Computed values

Within PBEsol on rescaled r2SCAN geometries, a suspended (100)-oriented film, 0.66 nm in thickness, of TaN (tantalum nitride) (space group Fm$\bar{3}$m, No. 225) (3 atomic layers thick, [001] transport direction, T = 300 K) (remark: not checked against measurements) is found to have a width-normalized ballistic conductance of 14.5 G₀/nm, a ballistic conductance per unit cross-sectional area of 1.71 ×10¹⁵ S/m², a bulk-normalized ballistic conductance per area of 1.14 and a σ/σ$_{bulk}$ (same constant τ) of 0.773.

Within r2SCAN+rVV10 on rescaled r2SCAN geometries, B at a vacancy trap on the O sublattice of IrO$_{2}$ (iridium oxide) (space group P4$_{2}$/mnm, No. 136) (remark: not checked against measurements) is found to have a log10 of the vacancy-to-host-atom ratio at which half of the boron is trapped at 100 °C of -9.5, a log10 of the vacancy-to-host-atom ratio at which half of the boron is trapped at 400 °C of -5.6 and a log10 of the vacancy-to-host-atom ratio at which half of the boron is trapped at 800 °C of -3.7.

The reaction Si-O + HCl → Si-Cl + H-O of one molecule with one Si-O bond in amorphous SiOCN with 11% H (modelled as Si40O40N18C10H14) (at one 1.63 Å bond picked for a low transition state and for a low product, with the attacked Si bonded to 4 O, and the leaving O to 2 Si at an angle of 144° to the bond) was studied in rev-vdW-DF2 on r2SCAN+rVV10 geometries (remark: barely checked against measurements; the glass is a bond-switching model; probably about 0.2 eV too low, to judge by coupled cluster on molecules), where its TS energy (relative to the isolated molecule and bare glass) equals 0.38 eV and its E$_{a}$ (from the molecule's lowest state next to the bond) equals 0.92 eV.

Within rev-vdW-DF2, the reaction HCN* → CH* + N* on Ir(111) precovered with 3.9 N per nm² (1.03 nm² cell) (remark: this method missed its lab check on clean surfaces' barriers; the barrier may be too high, as the path starts above the reactants' lowest state; the layer rearranges into a higher form than its reference, and a lower one may exist; any barrier to entering the layer is left out) is found to have an E$_{TS}$ relative to the gas-phase reactant of 0.25 eV.

antipolar orthorhombic (Pbca) Hf0.5Zr0.5O2 (clamped to the polar phase's (101) plane at -2% biaxial strain, in its own lowest orientation, one quasi-random Hf16Zr16O64 cell) was studied in r2SCAN+rVV10 (remark: not checked against measurements), where its shortest lattice parameter of the pseudocubic cell equals 4.939 Å, its intermediate edge length of the pseudocubic cell equals 5.051 Å and its longest pseudocubic lattice constant equals 5.233 Å.

A metal with a share of the trapped electrons at interstitial H (charge -1; with two electrons trapped on metals) in amorphous In-Ga-Zn-O (In:Ga:Zn = 1:2:1) was studied in LAK on r2SCAN geometries (remark: such values missed their lab check, which had only other elements; a learned potential made the glass; some sites may ionize in a larger cell; most sites include a lasting rearrangement of the glass; most sites are probably less stable than at charge +1), where its average magnitude of C_Q = e²qQ/h for ¹¹⁵In over 27 sites where the species is In equals 347 MHz, its smallest absolute ¹¹⁵In quadrupole coupling constant C_Q among 27 sites where the atom is In equals 206 MHz, its maximum magnitude of the ¹¹⁵In quadrupolar coupling constant C_Q over 27 In sites equals 532 MHz, its site-to-site variation in the absolute ¹¹⁵In quadrupole coupling constant C_Q (1σ, 27 indium sites) equals 78 MHz, its unsigned ¹¹⁵In QCC (C_Q), avg. of the 9 sites with In–O CN of 3 equals 381 MHz and its unsigned ¹¹⁵In QCC (C_Q), avg. of the 13 sites with In–O CN of 4 equals 324 MHz.

Within r2SCAN on HSE06 geometries, Cr$_\text{Sn}$ in rutile SnO$_{2}$ (charge +1, spin 1/2, about D2h symmetry, nucleus: Cr with 6 O at 1.89 to 1.90 Å, part of the defect and with the most spin) (remark: not checked against measurements; the ground state is unsure) is found to have a chromium-53 nuclear quadrupole coupling constant (NQCC) of -29.3 MHz.

An O atom (bonded to 2 Ga and 1 Zn; 3.35 Å from the defect) at interstitial H (charge +1; as a hydroxyl; nearest metals Ga at 2.4 Å, Zn at 2.5 Å, Ga at 2.6 Å, Zn at 3.1 Å and Zn at 3.1 Å) in amorphous Ga-Zn oxide (Ga:Zn = 1:1) was studied in LAK on r2SCAN geometries (remark: such values missed their lab check; a learned potential made the glass; includes a lasting rearrangement of the glass), where its nuclear quadrupole coupling constant C_Q of ¹⁷O equals 4.45 MHz.

the reaction Al(EtCp)I2* → AlI2* + (EtCp)* on Al-terminated Ni2Al3(10-11) was studied in harmonic transition-state theory on rev-vdW-DF2 (remark: this method missed its lab check on barriers), where its log10(k$_{rev}$/s⁻¹) at 300 °C, per site at unit coverages equals 5.9 and its log10 γ at 300 °C, γ = reaction probability per gas-surface collision equals 0.0.

Within r2SCAN, the Ar–vacancy complex in W (space group Im$\bar{3}$m, No. 229) (Ar adjacent to 14 W) is found to have a nearest Ar–W separation of 2.78 Å and a distance from Ar to the nearest ideal W lattice site (vacant) of 0.00 Å.

A free-standing 1.33 nm diameter [110] nanowire of Al3Ti (space group I4/mmm) (D022 structure, 48 atoms per repeat, as Al36Ti12, 300 K, current along the wire) was studied in r2SCAN (remark: not checked against measurements; magnetic here, unlike the bulk, perhaps spuriously), where its conductance in the ballistic limit (Fermi energy shifted by -0.2 eV) equals 5.44 G₀, its conductance in the ballistic limit (Fermi energy shifted by -0.1 eV) equals 5.03 G₀, its conductance in the ballistic limit (Fermi energy shifted by +0.1 eV) equals 4.43 G₀ and its conductance in the ballistic limit (Fermi energy shifted by +0.2 eV) equals 3.88 G₀.

The band of the bend of OH bonded to Si (the higher in wavenumber of 2 such; one mode per cell) at the reacting site after the step O-SiH2I* + H2O → O-SiH2(OH)* + HI (earlier: SiH2I2 binds at O-H and loses I as HI) on α-cristobalite SiO$_{2}$(101) surface with 4.9 single silanol groups per nm² (lateral cell size 1.6 nm²) was studied in PBEsol (remark: not checked against measurements; the product may have lower forms; rough, from few k-points), where its absolute IR intensity A per cell (E ∥ surface, both directions summed) equals 150 km/mol.

Within r2SCAN, the (O$_\text{i}$ + V$_\text{Zr}$) complex in Zr$_{3}$Al intermetallic (space group Pm$\bar{3}$m, No. 221) is found to have a relaxation volume V$_{rel}$ calculated with a supercell of 216 lattice sites of -3.8 Å^3, a shortest defect–Zr distance of 2.19 Å and an offset of the O atom from the centre of the vacant lattice site of 2.09 Å.

the gas-phase dissociation PdMe2(PMe3) → PdMe2 + PMe3 was studied in PBE0-D3(BJ)//ωB97X-D3(BJ) (remark: not checked against measurements), where its bond dissociation energy at 0 K equals 1.37 eV.

Within transition-state theory with Eckart tunneling on PW6B95-D3(BJ)//ωB97X-D3(BJ), the ligand redistribution HfI$_{4}$(g) + TiCl$_{4}$(g) → HfClI$_{3}$(g) + TiCl$_{3}$I(g) (remark: not checked against measurements; a lower saddle may exist; overstated, as the saddle lies below the reactants) is found to have a log₁₀ of the rate coefficient in cm³ molecule⁻¹ s⁻¹ at 100 °C in the high-pressure limit of -12.9, a log₁₀ of the rate coefficient in cm³ molecule⁻¹ s⁻¹ at 200 °C in the high-pressure limit of -13.3, a log₁₀ of the rate coefficient in cm³ molecule⁻¹ s⁻¹ at 300 °C in the high-pressure limit of -13.6 and a log₁₀ of the rate coefficient in cm³ molecule⁻¹ s⁻¹ at 400 °C in the high-pressure limit of -13.8.

An O atom (neighbours Zn at 2.10 Å (which has 4 O), In at 2.11 Å (4 O), In at 2.11 Å (6 O), In at 2.32 Å (6 O); 2.59 Å from the defect) at interstitial H (charge -1; as H on metal; nearest metals Zn at 1.9 Å, In at 2.0 Å, Zn at 2.1 Å, Zn at 2.8 Å and In at 3.3 Å) in a-InZnO (In:Zn = 2:1) was studied in r2SCAN ΔSCF (remark: not checked against measurements; a learned potential made the glass; usually not the lowest form at this charge; without the cell's charged background, about 0.2 eV higher per unit of positive charge), where its O 1s BE shift vs. mean O BE of the defect-free film equals -0.39 eV.

Within ωB97M-V without VV10//ωB97X-D3(BJ), gaseous Ti(GeH3)(NMe2)3 (name: tris(dimethylamido)(germyl)titanium) (remark: not checked against measurements) is found to have a static electronic polarizability (α$_{xx}$ + α$_{yy}$ + α$_{zz}$)/3 of 27.8 Å^3.

Within RPBE on r2SCAN+rVV10 geometries, a shorted capacitor of polar (Pca21) HfO2 (001) between Rh(111) electrodes (8 cation planes thick, fcc Rh strained to fit the film, abrupt single-domain model, polarization counted from cubic fluorite) (remark: the same calculation in HSE06 missed its lab check; the electrode is strained by up to 5.8%) is found to have a hole injection barrier at the electrode to which the polarization points of 1.66 eV.

Within RPBE ΔSCF on r2SCAN+rVV10 geometries, an F atom (bonded to Sn, and to 2 Cu of the surface) of intact adsorbed SnF4 on clean Cu(111) (θ = 1.14 nm⁻²) (remark: its lab check passed, but had no case like this; partly dissociated, with a bond stretched by over 18%) is found to have a F 1s BE (vs. E$_{F}$, one-point calibration to experiment) of 683.57 eV.

Within rev-vdW-DF2, a 2-atom Nb cluster on β-Si$_{3}$N$_{4}$(10$\bar{1}$0) with 4.5 NH$_{2}$ and 4.5 NH per nm² (most stable configuration found, no reaction with the surface) (remark: the same calculation in r2SCAN+rVV10 missed its lab check; may include a change of the surface itself; rests on an intact structure that is metastable against reacting with the surface) is found to have an average adatom–adatom binding energy per atom of the cluster, isolated-adatom reference (positive = attractive) of 1.82 eV, an energy cost of splitting off one atom as an isolated adatom of 3.64 eV and an energy per atom above the bulk-metal reference of 3.70 eV.

The (Sc$_\text{Hf}$ + Ta$_\text{Hf}$) complex in HfO$_{2}$ (hafnium oxide) (space group Pca2$_{1}$, No. 29) (most stable geometry for each charge state) was studied in HSE06 (remark: not checked against measurements), where its lowest eigenvalue of the elastic dipole tensor in charge state 0 (positive for lattice expansion) equals -5.3 eV, its median of the three elastic dipole tensor eigenvalues for the defect with charge 0 (positive when the crystal tends to expand) equals -4.3 eV and its largest eigenvalue of the defect force-dipole tensor at charge 0 (positive when the defect expands the lattice) equals -2.9 eV.

HI adsorbed on the silicon-terminated (112) face of tetragonal MoSi$_{2}$ already covered with 6.5 iodine atoms per square nanometer (simulation cell of 1.24 nm² in the surface plane) was studied in rev-vdW-DF2 (remark: this method missed its lab check on clean surfaces; the surface itself rearranges; an adsorbed state may be short-lived; the layer has a lower arrangement that the search missed), where its adsorption energy penalty vs. the clean surface (positive = weaker binding) equals 0.05 eV.

Cleavage on the (001) plane of FeNi (space group P4/mmm) (L10 structure, cut between atomic planes 1.77 Å apart, with Ni outermost on one side and Fe on the other) was studied in PBEsol, where its unrelaxed separation energy at an opening displacement of 1.4 Å equals 4.132 J/m^2, its unrelaxed separation energy at an opening displacement of 1.9 Å equals 4.956 J/m^2, its unrelaxed separation energy at an opening displacement of 2.6 Å equals 5.496 J/m^2, its unrelaxed separation energy at an opening displacement of 3.6 Å equals 5.726 J/m^2 and its ideal work of separation (rigid, fully separated) equals 5.769 J/m^2.

the reaction Zr(CH3O)(MeCp)2(CH3)* + H* → Zr(MeCp)2(CH3)* + CH3OH* on Al-terminated D023-ZrAl3(110) was studied in RPBE//rev-vdW-DF2 (remark: this method puts whole depositions too far uphill), where its surface reaction energy ΔE, each adsorbate in its own cell equals 0.61 eV.

Within rev-vdW-DF2, the band of the Mo-N stretch of N bonded to two C and Mo (mixed with the skeletal bend at Mo bonded to three N and Si; symmetric N-C stretch of CH3 bonded to N; one mode per cell) at the reacting site after the step Si-H* + Mo(NtBu)2(NMe2)2 → Si-Mo(NtBu)2(NMe2)* + HNMe2 on H-passivated Si(100)-2×1 surface made up of H–Si–Si–H dimers (lateral cell size 1.2 nm²) (remark: the product may have lower forms) is found to have a harmonic normal-mode frequency of 570 cm-1.

Within optB88-vdW//rev-vdW-DF2, MoOCl3 adsorbed on Mo(110) precovered with 3.6 C2H5 per nm² (1.12 nm² cell) (remark: the same calculation in rev-vdW-DF2 missed its lab check on clean surfaces; it may split as it lands) is found to have an E$_{ads}$ (negative if bound) of -4.53 eV.

P$_\text{O}$ in β-Ga$_{2}$O$_{3}$ (space group C2/m, No. 12) (3-fold Ga-coordinated O site, mean distance 1.91 Å, total magnetic moment 0 μB for q = +3 and 1 μB for q = +2, metastable configuration for q = +3) was studied in r2SCAN (remark: it has rearranged away from the named sites; one charge is never the lowest (negative U); from an extrapolated curve; such values missed their lab check), where its relaxation energy in charge state +2, from the equilibrium geometry of charge state +3 equals 1.96 eV and its S$_{HR}$ in charge state +2, from the geometry of charge state +3 equals 52.

Pca2₁ Hf$_{0.5}$Zr$_{0.5}$O$_{2}$ with 12.5% Ce on the cation sites (coherent with the (111) plane of the polar phase at +2% biaxial strain, in its own most stable orientation, one SQS supercell (Hf$_{14}$Zr$_{14}$Ce$_{4}$O$_{64}$)) was studied in r2SCAN+rVV10 (remark: not checked against measurements), where its shortest lattice parameter of the pseudocubic cell equals 5.139 Å, its intermediate edge length of the pseudocubic cell equals 5.159 Å and its longest pseudocubic lattice constant equals 5.332 Å.

The reaction GeH3SiH3(g) → GeH3* + SiH3* (dissociative adsorption) at two bonded surface atoms (bare Ge and bare Ge) on otherwise H-passivated Ge(110) surface (1.36 nm² slab cell) was studied in r2SCAN+rVV10, where its d(Ge–Ge) at the TS (bond formed) equals 2.83 Å, its TS distance between the Si and Ge atoms that become bonded equals 2.59 Å, its TS bond length of the Ge–Si bond that is cleaved equals 2.55 Å and its lower bound on the imaginary mode frequency at the first-order saddle point equals 154 cm-1.

Within RPBE on r2SCAN geometries, silicon interstitial in amorphous Ti$_{37}$Al$_{27}$C$_{36}$ (starting positions at the largest voids, after relaxation, mean over sites) (remark: not checked against measurements; a learned potential made the glass; an estimate, as the glass settled further at some sites) is found to have a formation energy in the Si-rich limit (bulk Si reference) of 0.24 eV.

Mg on C's site next to a vacancy of C in C (space group Fd-3m) (net spin 2 μB at charge -2 and 1 μB at charge -3) was studied in HISS (remark: an unsure charge correction; such values missed their lab check), where its classical (Franck-Condon) emission energy for radiative electron capture at charge -2 equals 1.31 eV, its vertical excitation energy from the defect level to the CBM, initial charge state -3 equals 1.57 eV, its classical (Franck-Condon) emission energy for radiative hole capture at charge -3 equals 4.45 eV and its vertical absorption energy for exciting a valence band electron to the defect at charge -2 equals 4.71 eV.

Within r2SCAN+rVV10 on rev-vdW-DF2 geometries, an ordered monolayer of C6H6O (R-OH → RO* + H*, R = phenyl, H* on a surface anion) on bare MgO(100) (3.79 molecules per nm², 2 per cell) (remark: this kind of calculation missed its lab check; such changes were mostly too negative; protons moved, so the layer isn't quite the equation's product) is found to have a work function shift ΔΦ on coating (vacuum-level step, excluding band bending) of 0.75 eV.